DFT results

Compound & System & Method & Remark & Result \\
\hline
clean (111) facet of Cu & reaction HfCp(NMe2)3 → C11H22HfN3* + H* (by C-H scission; HfCp(NMe2)3 = (cyclopentadienyl)tris(dimethylamido)hafnium) at a full inhibitor layer of hexafluoroacetylacetone (enol) (bound by Hhfac → C5HO2F6* + ½ H2; 2.7 per nm²), 1.48 nm² cell & r2SCAN+rVV10 & an unconfirmed saddle; the inhibitors move aside, over an unknown barrier & Bader charge of the reacting Cu atom at the transition state 0.06 e; Bader charge of the reacting C atom at the transition state 0.57 e; Bader charge of the reacting H atom at the transition state -0.20 e \\
Cu2O(100) with 5.6 bridging OH per nm² (a model of copper's native oxide) & reaction Ru(EtCp)2 → C14H17Ru* + H* (by C-H scission, and then H2O leaves to the gas, taking the surface's OH with it; Ru(EtCp)2 = bis(ethylcyclopentadienyl)ruthenium), 1.43 nm² cell & r2SCAN+rVV10 & - & Bader charge of the reacting Cu atom at the transition state 0.53 e; Bader charge of the reacting O atom at the transition state -1.19 e; Bader charge of the reacting C atom at the transition state -0.45 e; Bader charge of the reacting H atom at the transition state 0.43 e \\